First-principles data

CuGeInSe4 (I-4, no. 82), at 300 K; r2SCAN+rVV10; lattice thermal conductivity along the a axis 4.0 W/mK; b-direction phonon thermal conductivity kph 4.0 W/mK; lattice thermal conductivity along the c axis 6.1 W/mK